Computed values

[r2SCAN+rVV10] BaVN2 (Cmce, No. 64): elastic shear modulus = 35 GPa, elastic modulus (E) = 93 GPa
[r²SCAN] zeta-dimanganese nitride (Pbcn, No. 60): elastic shear modulus = 86 GPa, elastic modulus (E) = 205 GPa
[PBEsol] Nb2Se (C2/m, No. 12): elastic shear modulus = 65 GPa, elastic modulus (E) = 168 GPa
[r2SCAN+rVV10] RuGa2 (Fddd, No. 70): elastic shear modulus = 104 GPa, elastic modulus (E) = 263 GPa
[r2SCAN+rVV10] MgHgCd2Te4 (I-4, No. 82): elastic shear modulus = 13 GPa, elastic modulus (E) = 36 GPa
[r²SCAN] LaNiZn (P-62m, No. 189): elastic shear modulus = 23 GPa, elastic modulus (E) = 64 GPa
[r²SCAN] PtGe64 (R-3m): elastic shear modulus = 52 GPa, elastic modulus (E) = 125 GPa
[r2SCAN+U] Sr15BeCo8Nb8O48 (P1, No. 1): elastic shear modulus = 109 GPa, elastic modulus (E) = 272 GPa
[r2SCAN+U] FeO (iron monoxide) (C2/c, No. 15): elastic shear modulus = 63 GPa, elastic modulus (E) = 167 GPa [expt.: FeO (wüstite, Fm-3m): shear modulus = 47 GPa (298 K, polycrystalline average)]
[r2SCAN+rVV10] CuGeAsS (R3m, No. 160): elastic shear modulus = 40 GPa, elastic modulus (E) = 103 GPa
[r²SCAN] In12V3ReO28 (Imm2): elastic shear modulus = 71 GPa, elastic modulus (E) = 186 GPa
[r²SCAN] BaAuSb (P63/mmc, No. 194): elastic shear modulus = 29 GPa, elastic modulus (E) = 74 GPa